Calculated properties

| Compound | Space group | Case | Functional | Remark | Result |
|---|---|---|---|---|---|
| titanium disilicide (TiSi2) | Cmcm | La_{Ti} | PBEsol on r²SCAN geometries | not checked against measurements | defect formation energy of dissolved La, chemical potentials fixed by bulk La and bulk Ti 3.35 eV |
| Co_Zr in free-standing monolayer 1T-ZrS2 | - | - | rev-vdW-DF2 | not checked against measurements | formation energy when neutral (from hcp Co and hcp Zr) 5.42 eV |
| (0001) surface of β-Si3N4 with NH2 and NH coverages of 6.0 and 6.0 nm⁻² | - | C atom (in a molecule with no bond to the surface; bonded to 3 H and O; one of 3 alike) of intact adsorbed SiPh(OMe)3, surface coverage 0.67 nm⁻² | PBEsol ΔSCF on r²SCAN+rVV10 geometries | not checked against measurements | C 1s core-level shift vs. C bonded to 3 H and O in gas-phase SiPh(OMe)3 -0.91 eV |
| gallium aluminum arsenide Ga7AlAs8 | F-43m | P_{Ga}, ordered alloy, Wyckoff position 4a, coordinated by 4 As at an average distance of 2.46 Å | r²SCAN with HSE06 band edges | - | q_max (stable charge states) 2 e; lowest stable defect charge state 0.00 e |
| V_Ga near the SiO2/(1-100)-oriented GaN interface | - | 0.6 angstroms inside the GaN from interface 2, at a site with 3 N and 1 O bonds | hybrid DFT (HSE06) | one site in one model; one charge is only metastable; includes a wider rearrangement of the stack; not converged with the cell's size; this method missed its lab check; includes rebonding | defect transition level above the valence band of GaN for charge -1 → 0, without lattice relaxation after the transition 2.18 eV; Franck-Condon relaxation energy in charge state 0 after the vertical transition from -1 1.18 eV; mass-weighted structural difference between the equilibrium geometries in charge states 0 and -1 3.4 amu^½ Å |
| amorphous multicomponent oxide with In, Ga and Zn cations in a mole ratio of 1:4:1 | - | O atom (bonded to 3 Ga; 3.15 Å from the defect) at an O vacancy (charge +2; the missing O was bonded to 2 In and 1 Ga; nearest metals In at 2.3 Å, Ga at 2.7 Å, In at 2.8 Å, Ga at 3.1 Å and Ga at 3.3 Å) | DFT (r2SCAN) | not checked against measurements; a learned potential made the glass; without the cell's charged background, about 0.2 eV higher per unit of positive charge; with the core hole its sign may differ | O 1s XPS binding energy shift (initial-state approximation) referenced to the mean of all O sites in the defect-free film 0.54 eV; initial-state O 1s core-level binding energy shift relative to the same atom in the defect-free structure 0.04 eV |
| a-SnO2:H_i | - | S2 (156-atom structural model) | DFT (r2SCAN) | a learned potential made the glass; not checked against measurements; the RPA puts such levels lower in energy | (+1/-1) CTL below the CBM (minimum-energy site for each charge, hydridic H only at -1) -1.42 eV; defect level +1/-1 below EC (positive = below the CBM), with each charge state at its minimum-energy site -0.71 eV |
| ethyl-to-ethylene step CpRu(CO)2Et* → CpRu(CO)2(C2H4)* + H* on Ru(0001) with a precoverage of 5.0 C2H5 per square nanometre | - | simulation cell of 1.59 nm² in the surface plane | r²SCAN+rVV10//rev-vdW-DF2 | the same calculation in rev-vdW-DF2 missed its lab check on clean surfaces' barriers; the layer rearranges into a higher form than its reference, and a lower one may exist; the search may have missed a lower arrangement of the layer; any barrier to entering the layer is left out | transition-state energy relative to the gas-phase reactant -0.48 eV |
| rhombohedral LaAlO3 | R-3c | vacancy of O next to a vacancy of O, charge 0, atom: Al with 4 O at 1.90 to 1.91 Å, 1.9 Å from the defect | HSE06 ΔSCF on r²SCAN geometries | such values missed their lab check, which had only other elements | Al 2p BE shift vs. pristine crystal -1.01 eV |
| free-standing GeO2(110) thin film (rutile, P42/mnm, 6 cation layers) | - | adsorbate-free (2 × 1) surface unit cell | PBEsol on r²SCAN+rVV10 geometries | not checked against measurements | surface energy σ (mean of both faces) 1.03 J/m^2; energy above the bulk P42/mnm rutile phase 191.8 meV per cation; magnitude of the vacuum-level step across the film 0.00 eV |
| polar Pca2₁ HfO2 containing Sr on 3.12% of cation sites together with compensating O-site vacancies on 1.56% of O sites | - | polar-phase (001) in-plane lattice, ε∥ = +2%, this phase in its lowest-energy epitaxial orientation, single quasirandom Hf31SrO63 supercell | HSE06 on r²SCAN+rVV10 geometries | not checked against measurements | offset of the highest occupied level from that of the polar Pca2_1 film, aligned at the anions -0.09 eV; conduction band minimum relative to that of the polar Pca21 film (aligned at the anions) 0.08 eV |
| adsorbate-free Mo(110) | - | band of the Mo-F stretch of F bonded to Mo and W (mixed with the W-F stretch of F bonded to Mo and W; 2 modes per cell) at the reacting site after the step WF4* → WF3* + F* (earlier: WF6 dissociates at its bond to F, then the fragment gives F to the face), lateral cell size 1.1 nm² | DFT-PBEsol | such values missed their lab check in r2SCAN+rVV10; the product may have lower forms | intensity-weighted average harmonic wavenumber 353 cm⁻¹ |
| bare W(110) substrate | - | ordered monolayer of the carboxylic acid C12H24O3 (R-COOH → RCOO* + ½ H2, R = 11-hydroxyundecyl) | r²SCAN+rVV10 on rev-vdW-DF2 geometries | not checked against measurements; a small difference, which magnifies errors; at one density or more, a carboxylate has bent over, and binds through its carbon too | differential reaction energy per molecule from 4.04 to 4.72 molecules/nm² (negative = favorable) -3.8 eV |
| gaseous WCp2H2 | - | name: bis(cyclopentadienyl)dihydridotungsten | binary-encounter-Bethe (BEB) theory on G0W0 levels//ωB97X-D3(BJ) | not checked against measurements | total electron-impact ionization cross section Q_ion(8 eV) 0.790 Å²; total electron-impact ionization cross section Q_ion(10 eV) 1.94 Å²; total electron-impact ionization cross section Q_ion(12 eV) 4.39 Å²; total electron-impact ionization cross section Q_ion(15 eV) 8.45 Å²; total electron-impact ionization cross section Q_ion(20 eV) 15.4 Å²; total electron-impact ionization cross section Q_ion(30 eV) 24.9 Å² |
| a-InGaZnO4 (cooling rate 3 K/ps) | - | O atom (neighbours Zn at 1.94 Å (which has 4 O), Zn at 2.03 Å (4 O), Zn at 2.11 Å (4 O), In at 2.13 Å (6 O); 3.46 Å from the defect) at an O vacancy (charge +2; the missing O was bonded to 2 In and 2 Zn; nearest metals Zn at 2.1 Å, In at 2.2 Å, In at 2.3 Å, Zn at 2.5 Å and Ga at 2.7 Å) | LAK with a full core hole on r²SCAN geometries | such values missed their lab check; a learned potential made the glass; includes a lasting rearrangement of the glass | shift in the O K-edge absorption threshold with respect to the same atom without the defect 0.34 eV; defect-induced shift of the same atom's O K-edge absorption centroid -0.15 eV |
| a single Rh adatom at a close-packed step of Au(100) | - | - | RPBE | the same calculation in r2SCAN+rVV10 missed its lab check on metal adatoms; the adatom is metastable, as it's lower once it enters or rearranges the surface; functionals disagree on its spin | adsorption energy at the step foot, relative to the free atom (negative = bound) -3.391 eV |
| adsorbate-free m-WO3(001) | - | etch step *W + *OH + HBr(g) → *W-Br + H2O(g) (HBr turning OH into H2O; once the site has reacted with 1 HBr), lateral cell area of 1.08 nm² | r²SCAN+rVV10 | not checked against measurements | adsorption energy of the reactant in the initial state, negative when bound -0.60 eV; ΔEr from isolated reactants to desorbed products 0.41 eV; energy of reaction from the isolated reactants to the adsorbed products, without desorption -0.81 eV |
| bare Ni(111) substrate | - | ordered monolayer of the phosphonic acid C12H27O3P (R-PO(OH)2 → RPO3H* + ½ H2, R = dodecyl), 1-molecule cell, 3.85 molecules/nm² | rev-vdW-DF2 | not checked against measurements | ΔE_rxn per molecule (vs uncoated surface + gas, negative if favourable) -2.31 eV; areal reaction energy ΔE/A (uncoated surface and gas as reference, ΔE < 0 favorable) -8.9 eV/nm²; bare-surface work function Φ0 5.37 eV |
| rhodium metal (Rh) | Fm-3m | random distribution of Pd on the Rh sublattice, N_defects/N_sites = 25.0/100 | DFT-PBEsol | - | Fermi-level DOS per atom 1.5 states/(eV atom) |
| elementary step CH3C* → CH3* + C* on the Al/Cu-terminated (101) surface of θ-CuAl2 | - | - | harmonic transition-state theory on rev-vdW-DF2 | this method missed its lab check on barriers | log10 of the forward rate constant in s⁻¹ at 200 °C -2.2; log10 of the forward rate constant in s⁻¹ at 300 °C 0.5; log10 of the forward rate constant in s⁻¹ at 400 °C 2.4 |
| O-covered Ir(111) at a coverage of 11.8 O atoms/nm², starting from the clean surface | - | reaction 1/2 O2(g) → O(surface), lateral cell area of 0.76 nm² | rev-vdW-DF2//r²SCAN+rVV10 | r2SCAN+rVV10 missed its lab check; a rebuilt layer, which a real surface needn't reach | integral reaction energy at this coverage, averaged from zero coverage -1.44 eV; mean ΔE_rxn from 7.9 nm⁻² up to this coverage -0.89 eV |
| amorphous InGaO_x (In/Ga = 2/1) | - | O atom (bonded to 3 In; 2.89 Å from the defect) at interstitial H (charge -1; as H on metal; nearest metals In at 1.7 Å, In at 2.7 Å, In at 2.9 Å, In at 3.3 Å and In at 3.4 Å) | HSE06 on r²SCAN geometries | such values missed their lab check; a learned potential made the glass; usually not the lowest form at this charge; includes a lasting rearrangement of the glass | nuclear quadrupole coupling constant C_Q of ¹⁷O 4.93 MHz |
| amorphous In-Ga-Zn oxide (In:Ga:Zn = 1:3:6) | - | O atom (neighbours Ga at 1.82 Å (which has 4 O), Ga at 1.90 Å (3 O), Zn at 1.97 Å (4 O); 2.62 Å from the defect) at an O vacancy holding one H (charge +1; as H on metal; the missing O was bonded to 1 Ga and 2 Zn; nearest metals Zn at 1.8 Å, Ga at 1.8 Å, Ga at 2.8 Å, Zn at 2.9 Å and Zn at 3.4 Å) | DFT (r2SCAN) | not checked against measurements; a learned potential made the glass; without the cell's charged background, about 0.2 eV higher per unit of positive charge; with the core hole its sign may differ | O 1s XPS binding energy shift (initial-state approximation) referenced to the mean of all O sites in the defect-free film -0.18 eV; initial-state O 1s core-level binding energy shift relative to the same atom in the defect-free structure 0.21 eV |
| transition state for conversion of TaBr5 and CH3CH2OH into Ta(CH3CH2O)Br4 and HBr by homogeneous vapor-phase protonolysis | - | singlet pathway | ωB97X-D3(BJ) | - | length of the developing hydrogen–bromine bond 1.55 Å; Mayer's bond order for the nascent hydrogen-bromine bond 0.71 |
| quartz (silica) | P3_221 | Al_{Si}-H_{i} pair, overall spin moment 1 μB when the defect charge is -1, 0 μB when it is -2 | hybrid DFT (HSE06) | one charge is never the lowest (negative U); the pair isn't bound at some charges | generalised configuration coordinate offset ΔQ between the -1 and -2 charge states 4.46 amu^½ Å; maximum ionic displacement between the -1 and -2 charge states 1.21 Å |
| CO adsorbed on bare 4H-SiC(11-20) | - | not dissociated, surface concentration 0.93E14 cm-2 | r²SCAN+rVV10 | - | shortest C_ads–Si_surf bond distance 1.80 Å; shortest O_ads–Si_surf bond distance 1.72 Å; min d(C–C) (adsorbate–substrate) 1.38 Å; largest C-O bond length change, adsorbed minus free molecule 0.225 Å |
| amorphous InGaO_x (In/Ga = 1/2) | - | In atom (bonded to 5 O; 3.58 Å from the defect) at an O vacancy holding one H (charge +1; as H on metal; the missing O was bonded to 2 In and 2 Ga; nearest metals Ga at 1.9 Å, In at 2.1 Å, In at 2.3 Å, Ga at 2.5 Å and Ga at 3.7 Å) | LAK on r²SCAN geometries | such values missed their lab check, which had only other elements; a learned potential made the glass; the structure isn't a minimum in HSE06 | ¹¹⁵In quadrupolar coupling constant C_Q 197 MHz |
| Si(111) with a full top-site H termination (one H per top Si atom) after adsorbing 3.5 H per nm² | - | lateral cell area of 1.15 nm² | RPBE//r²SCAN+rVV10 | a rebuilt layer, which a real surface needn't reach; r2SCAN+rVV10 missed its lab check on level shifts | ΔE_vac vs. the unmodified surface (referenced to the potential deep in the slab) 0.01 eV |
| atomistic model 2 of the all-amorphous SiO2-on-InGaZnO4 stack | - | Zn atom (bonded to 3 O at 1.93 to 2.09 Å and 1 N at 1.95 Å; bonded to the added N; 1.4 Å into the amorphous InGaZnO4 from the interface) at an O vacancy with added N (charge -1; 2.2 Å into the amorphous InGaZnO4 from the interface) in a stack | HSE06 ΔSCF | atoms' shifts narrowly missed their lab check; one small model of the interface; includes a wider rearrangement of the stack | Zn 2p BE shift vs. the same atom without the defect -0.60 eV |
| clean (001) face of ZrO2 in the monoclinic phase | - | surface Zr atom (bonded to 4 O, and to Cl of the adsorbate; 0.9 Å below the adsorbate-free surface's top heavy atom) beside reacted SiMe3Cl (split into C3H9Si (on O) and Cl (on Zr)), surface coverage 0.93 nm⁻² | r²SCAN+rVV10 | the surface is metastable, as it has a lower form; other products may be lower | distance from Zr to its nearest bonded O neighbour 1.92 Å; longest Zr–O bond 2.13 Å; Zr–Cl bond length to the adsorbate 2.48 Å |
| reaction Ni(Me-amd)2* → Ni(CH3NC(CH3)NCH2)(Me-amd)* + H* on Al/Ni-terminated NiAl(110) precovered with 5.5 C2H5 per nm² | - | 1.64 nm² cell, Me-amd: N,N'-dimethylacetamidinate | harmonic transition-state theory on optB88-vdW//rev-vdW-DF2 | the same calculation in rev-vdW-DF2 missed its lab check on clean surfaces' barriers; the layer rearranges into a lower form than its reference; the barrier may be far too high, as the path may not begin at the reactant's lowest pose; counts from the reactant's rearranged layer; the top may be too high, as its layer is in a higher form than the reactant's; the search may have missed a lower arrangement of the layer; getting through the layer probably has a higher barrier; may be too fast, as any rise to the separated fragments isn't counted | log10 of the forward rate constant in s⁻¹ at 200 °C -11.7; log10 of the forward rate constant in s⁻¹ at 300 °C -8.3; log10 of the forward rate constant in s⁻¹ at 400 °C -5.8 |
| aqueous-phase complexation reaction MoO(OH)3(H2O) + C6H6O2 ⇌ MoO(C6H4O2)(OH)(H2O) + 2 H2O | - | ligand, in any protonation state: catecholate | PBE0-D3(BJ)/SMD//B3LYP-D4 with no outer waters | not checked against measurements, and ωB97M-V/SMD's mean absolute error on binding constants is 9.3 log units | log10(Keq) at T = 25 °C 5.2 |